Computed values

* Mo2 N3 W1 (P6̄m2): PET-MAD-S 1.6 (machine-learned potential) lowest zone-centre optic mode frequency (negative when imaginary) 75.94 cm-1